Q: What does HSE06 ΔSCF on r²SCAN+rVV10 geometries give for a Si atom (bonded to 2 H and 2 N, and to Si of the surface) of intact adsorbed SiH2(NMe2)2 on clean Si(100)-p(2×2) with buckled dimers (areal coverage of 0.85 per square nanometer) (remark: its lab check passed, but had no case like this; partly dissociated, with a bond stretched by over 18%)?
A: The Si 2p3/2 core ionization energy (relative to the vacuum level of the surface with no adsorbate, calibrated using one experimental peak) is 105.68 eV and the Si 2p3/2 CLS relative to the substrate component is 1.38 eV.